crystal  system  theory  instantaneous restoring force experienced by O at time 70.94 fs [eV/Å]  instantaneous restoring force experienced by O at time 87.39 fs [eV/Å]  instantaneous restoring force experienced by O at time 104.11 fs [eV/Å]
chlorinated monoclinic HfO2(-111), with 2.3 terminal Cl and 6.9 bridging Cl per nm²  recoil ejection of O from the surface, kick 25° from the outward normal at a random open azimuth to the O atom, which has 3 O-Hf bonds to the surface and lies 2.20 Å below the highest atom, 1.31 nm² cell at 0 K, one trajectory after a recoil of 11.75 eV  r2SCAN molecular dynamics  0.05  0.02  0.04